Calculated properties

LDA on r2SCAN+rVV10 geometries gives polar o-HfO<sub>2</sub> (011) (bulk Pmn2_1, free-standing slab, 5 cation layers) (indexed on a 3.4 × 5.1 × 3.8 Å cell, in-plane lattice relaxed, with areas as cut, bare, faces named by its polarization as cut) (remark: not checked against measurements; the film left that phase as it relaxed, and what it became depends on the search) an excess energy per surface area (mean of both faces, relative to the crystal) of 0.947 J/m², an energy relative to the bulk monoclinic (P21/c) phase of 357.7 meV per cation and a vacuum level at the polarization's positive face minus that at its negative face of 0.00 eV.
PBEsol on r2SCAN+rVV10 geometries predicts that an unsupported 6-cation-layer ZrO<sub>2</sub> (001) slab cleaved from the tetragonal P42/nmc phase (hkl in the 3.6 × 3.6 × 5.2 Å cell setting, 1 HF/26 Å² adsorbed on each face) (remark: not checked against measurements; the film left that phase as it relaxed, and what it became depends on the search) has an excess energy per surface area (mean of both faces, relative to the crystal and free HF at 0 K) of -0.033 J/m², an energy relative to the bulk monoclinic (P21/c) phase and free HF at 0 K of 69.8 meV per cation and an energy change from the bare film (per HF taken up, negative if favorable) of -2.237 eV.
LDA on r2SCAN+rVV10 geometries gives a free-standing (101) film of 8 cation layers cut from polar orthorhombic (Pca21) Hf0.5Zr0.5O2 (polar axis c, Hf and Zr in alternate planes, at +1.5% biaxial strain, bare) (remark: not checked against measurements; includes the effect of the field from its faces' net charge; it may have no barrier to the lower form; only metastable) an excess energy per surface area (mean of both faces, relative to the equally strained crystal) of 1.929 J/m² and an energy relative to the bulk monoclinic (P21/c) phase without strain of 649.6 meV per cation.